DFT results

Task: estimate the r2SCAN + T-matrix and Boltzmann transport result for Li on C's site in 3C-SiC (space group F-43m) (charge +3, Li relaxed off the site, like an interstitial beside a vacancy, no free-carrier scattering, 1e20 defects/cm³, 300 K, relaxation-time approximation) (remark: this method missed its lab check on dopants that give free carriers; the defect's scattering is probably a little low; may not be converged in the phonon mesh).
Answer: phonon frequency f_50 at 50% of the accumulated κph 1.9 THz and phonon mean free path at 50% cumulative thermal conductivity 3200 nm